DFT results

1. Co$_{2}$SiGe$_{2}$ (P$\bar{3}$m1): HSE06 volume 13 Å³ per atom